zinc-blende SiGe (at 4.5 GPa) was studied in PET-OMAD-S (machine-learned potential), where its arithmetic mean of the Voigt and Reuss shear moduli equals 46.82 GPa, its VRH-averaged elastic modulus E equals 120.9 GPa, its single-crystal elastic constant C11 equals 140.0 GPa, its single-crystal elastic constant C12 equals 75.08 GPa, its single-crystal elastic constant C44 equals 59.82 GPa and its Poisson's ratio (Voigt–Reuss–Hill average) equals 0.292.
Within PBEsol, PbSi7C8 (P-4m2) is found to have an arithmetic mean of the Voigt and Reuss shear moduli of 155.7 GPa, a VRH-averaged elastic modulus E of 371.9 GPa, a single-crystal elastic constant C11 of 455.3 GPa, a single-crystal elastic constant C12 of 28.66 GPa and a single-crystal elastic constant C13 of 129.2 GPa.
Within MACE-MPA-0 (machine-learned potential), HfFe4Pd (F-43m) is found to have an arithmetic mean of the Voigt and Reuss shear moduli of 88.64 GPa, a VRH-averaged elastic modulus E of 230.4 GPa, a single-crystal elastic constant C11 of 295.3 GPa, a single-crystal elastic constant C12 of 139.8 GPa, a single-crystal elastic constant C44 of 96.77 GPa and a Poisson's ratio (Voigt–Reuss–Hill average) of 0.300.
Within SevenNet-l3i5 (machine-learned potential), Cs2La2ZnCdTe6 (Amm2) is found to have an arithmetic mean of the Voigt and Reuss shear moduli of 6.39 GPa, a VRH-averaged elastic modulus E of 16.64 GPa, a maximum zone-centre vibrational frequency of the computational cell of 156.7 1/cm, an E_mix (ref. CsLaCdTe3 and CsLaZnTe3, both Cmcm) of 0.760 meV per atom, a Poisson's ratio (Voigt–Reuss–Hill average) of 0.302 and a polycrystalline longitudinal sound velocity of 2.122 km/s.
Mg5Ni (P4/mmm) was studied in MACE-MPA-0 (machine-learned potential), where its arithmetic mean of the Voigt and Reuss shear moduli equals 21.43 GPa, its VRH-averaged elastic modulus E equals 55.53 GPa, its single-crystal elastic constant C11 equals 78.55 GPa, its single-crystal elastic constant C12 equals 25.20 GPa, its single-crystal elastic constant C13 equals 38.68 GPa and its single-crystal elastic constant C33 equals 49.79 GPa.
Within PET-OMat-S (machine-learned potential), AlNb2GaSb2 (P-4m2) is found to have an arithmetic mean of the Voigt and Reuss shear moduli of 52.06 GPa, a VRH-averaged elastic modulus E of 135.7 GPa, a single-crystal elastic constant C11 of 144.5 GPa, a single-crystal elastic constant C12 of 120.1 GPa, a single-crystal elastic constant C13 of 77.11 GPa and a single-crystal elastic constant C33 of 195.8 GPa.
Mg3Pt6CoNi2 (C2/m) was studied in MACE-MPA-0 (machine-learned potential), where its arithmetic mean of the Voigt and Reuss shear moduli equals 72.83 GPa, its VRH-averaged elastic modulus E equals 190.2 GPa, its maximum zone-centre vibrational frequency of the computational cell equals 335.1 1/cm, its E_mix (ref. MgPt2Ni and MgPt2Co, both Cmmm) equals -0.292 meV per atom, its Poisson's ratio (Voigt–Reuss–Hill average) equals 0.306 and its polycrystalline longitudinal sound velocity equals 4.382 km/s.
Sn5C3Si2 (Cm) was studied in PET-MAD-S 1.6 (machine-learned potential), where its arithmetic mean of the Voigt and Reuss shear moduli equals 43.82 GPa, its VRH-averaged elastic modulus E equals 110.9 GPa, its Poisson's ratio (Voigt–Reuss–Hill average) equals 0.266, its polycrystalline longitudinal sound velocity equals 4.911 km/s, its aggregate shear-wave velocity VS equals 2.774 km/s and its Debye temperature ΘD from the average sound velocity equals 338.4 K.
Within PET-OMat-S+D3(BJ) (machine-learned potential), Sr2SnI6 (C2/m) is found to have an arithmetic mean of the Voigt and Reuss shear moduli of 6.09 GPa, a VRH-averaged elastic modulus E of 15.73 GPa and a Poisson's ratio (Voigt–Reuss–Hill average) of 0.292.
Within PET-MAD-S 1.6 (machine-learned potential), Rb2NbSeBrCl4 (I4mm) is found to have an arithmetic mean of the Voigt and Reuss shear moduli of 6.89 GPa, a VRH-averaged elastic modulus E of 17.87 GPa, a single-crystal elastic constant C11 of 27.18 GPa, a single-crystal elastic constant C12 of 6.53 GPa, a single-crystal elastic constant C13 of 11.41 GPa and a single-crystal elastic constant C33 of 19.31 GPa.
BaAg2AlSn (Imm2) was studied in PET-OMat-S (machine-learned potential), where its arithmetic mean of the Voigt and Reuss shear moduli equals 15.37 GPa, its VRH-averaged elastic modulus E equals 41.38 GPa, its Poisson's ratio (Voigt–Reuss–Hill average) equals 0.346, its polycrystalline longitudinal sound velocity equals 3.208 km/s, its aggregate shear-wave velocity VS equals 1.556 km/s and its Debye temperature ΘD from the average sound velocity equals 175.5 K.
Ti3Ir2PdAl3 (P-62m) was studied in SevenNet-l3i5 (machine-learned potential), where its arithmetic mean of the Voigt and Reuss shear moduli equals 41.41 GPa, its VRH-averaged elastic modulus E equals 114.5 GPa, its single-crystal elastic constant C11 equals 247.0 GPa, its single-crystal elastic constant C12 equals 167.7 GPa, its single-crystal elastic constant C13 equals 125.3 GPa and its single-crystal elastic constant C33 equals 179.2 GPa.